Calculated properties

r²SCAN run on CuAl2-type dimanganese boride finished: maximum magnetic moment on an individual atom = 2.62 μ_B, net magnetization = 0.03 T, spin polarization ratio at the Fermi energy (absolute value) = 39 %, magnetic energy difference ΔE = E_other − EFM (lowest-energy other order) = -276.8 meV per magnetic atom
r²SCAN run on Mn3Fe2Ge3 (P63/mcm) finished: maximum magnetic moment on an individual atom = 3.45 μ_B, net magnetization = 1.55 T, spin polarization ratio at the Fermi energy (absolute value) = 34 %, magnetic energy difference ΔE = E_other − EFM (lowest-energy other order) = 34 meV per magnetic atom
r2SCAN+rVV10 run on Eu (europium) (Cmme, no. 67) finished: maximum magnetic moment on an individual atom = 7.27 μ_B, net magnetization = 0.00 T, spin polarization ratio at the Fermi energy (absolute value) = 0.00 %, magnetic energy difference ΔE = E_other − EFM (lowest-energy other order) = -57.5 meV per magnetic atom; vs experimental value: Eu (phase not stated): ordered moment 5.9 μB (for Eu, 4.2 K, neutron diffraction)
r2SCAN+rVV10 run on Sc6Ga2O (P-3m1) finished: maximum magnetic moment on an individual atom = 0.26 μ_B, net magnetization = 0.24 T, spin polarization ratio at the Fermi energy (absolute value) = 38 %, magnetic energy difference ΔE = E_other − EFM (lowest-energy other order) = 11 meV per magnetic atom
r2SCAN+rVV10 run on Pb27CoSn8Te36 (Pm) finished: maximum magnetic moment on an individual atom = 2.37 μ_B, net magnetization = 0.00 T, magnetic energy difference ΔE = E_other − EFM (lowest-energy other order) = -3 meV per magnetic atom
r2SCAN+rVV10 run on C3Cr2Nb2 (R-3m, no. 166) finished: maximum magnetic moment on an individual atom = 1.94 μ_B, net magnetization = 0.00 T, spin polarization ratio at the Fermi energy (absolute value) = 0.00 %, magnetic energy difference ΔE = E_other − EFM (lowest-energy other order) = -139 meV per magnetic atom
r²SCAN run on Ca47O16Sn16Ti (I4/mmm, no. 139) finished: maximum magnetic moment on an individual atom = 1.28 μ_B, net magnetization = 0.00 T, magnetic energy difference ΔE = E_other − EFM (lowest-energy other order) = -2 meV per magnetic atom
revTPSS run on FeIr5 (C2/m, no. 12) finished: maximum magnetic moment on an individual atom = 2.60 μ_B, net magnetization = 0.00 T, spin polarization ratio at the Fermi energy (absolute value) = 0.00 %
r2SCAN+rVV10 run on AsCsEuSe3 (P21/c, no. 14) (remark: the magnetic order is undecided) finished: maximum magnetic moment on an individual atom = 6.82 μ_B, net magnetization = 0.44 T, magnetic energy difference ΔE = E_other − EFM (lowest-energy other order) = 0.0 meV per magnetic atom
r²SCAN run on Mn2Fe21B6 (Fm-3m) (remark: the magnetic order is undecided) finished: maximum magnetic moment on an individual atom = 3.81 μ_B, net magnetization = 1.61 T, spin polarization ratio at the Fermi energy (absolute value) = 29 %, magnetic energy difference ΔE = E_other − EFM (lowest-energy other order) = -11 meV per magnetic atom
r²SCAN run on NdNiRu (Imma, no. 74) (remark: 4f moments left out; the magnetic order is undecided) finished: maximum magnetic moment on an individual atom = 0.17 μ_B, net magnetization = 0.04 T, spin polarization ratio at the Fermi energy (absolute value) = 11 %, magnetic energy difference ΔE = E_other − EFM (lowest-energy other order) = 2 meV per magnetic atom
r²SCAN run on tetragonal dimanganese antimonide (P4/nmm, no. 129) (remark: the magnetic order is undecided) finished: maximum magnetic moment on an individual atom = 4.25 μ_B, net magnetization = 0.18 T, spin polarization ratio at the Fermi energy (absolute value) = 49 %, magnetic energy difference ΔE = E_other − EFM (lowest-energy other order) = -71 meV per magnetic atom; vs experimental value: ordered moment 2.13 μB (Cu2Sb type, for Mn, M(I) site), saturation magnetisation 0.29 T (tetragonal Fe2As type, 298 K)
r2SCAN+U run on Ba16Mo8O48PrSc7 (Fmmm, no. 69) (remark: 4f moments left out; the magnetic order is undecided) finished: maximum magnetic moment on an individual atom = 0.53 μ_B, net magnetization = 0.04 T, magnetic energy difference ΔE = E_other − EFM (lowest-energy other order) = -12 meV per magnetic atom
r²SCAN run on C7FeSi4V20 (Cmm2, no. 35) (remark: the magnetic order is undecided) finished: maximum magnetic moment on an individual atom = 1.39 μ_B, net magnetization = 0.05 T, spin polarization ratio at the Fermi energy (absolute value) = 4 %, magnetic energy difference ΔE = E_other − EFM (lowest-energy other order) = -6 meV per magnetic atom
r²SCAN run on FeNiO12V4 (C2/m, no. 12) finished: maximum magnetic moment on an individual atom = 3.30 μ_B, net magnetization = 0.00 T, magnetic energy difference ΔE = E_other − EFM (lowest-energy other order) = -2 meV per magnetic atom
r²SCAN run on Ba6Na2Ni (Fm-3m, no. 225) finished: maximum magnetic moment on an individual atom = 0.16 μ_B, net magnetization = 0.02 T, spin polarization ratio at the Fermi energy (absolute value) = 10 %